When V2RuN [P6_3/mmc] is calculated with r²SCAN, the shear modulus is 143 GPa, the Young's modulus is 368 GPa, the Poisson ratio (ν) is 0.29, the volumetric mass density is 8.10 g/cm³, the bulk modulus B is 289 GPa and the AU is 0.37.